First-principles data

6-atom Cu cluster on TiN(111) capped by 1 ML NH occupying the N sites of the following layer, lowest flat-lying form; r²SCAN+rVV10 (remark: the flat form may be barely stable, or a saddle; an idealized termination); minimum Cu–Cu distance within the cluster: 2.31 Å; d_min to surface N: 1.99 Å; cluster net charge from Bader analysis: 1.98 e; net Hirshfeld spin moment of the cluster: 0.0 μ_B; E_adh, frozen free-cluster reference (positive = bound): 3.08 eV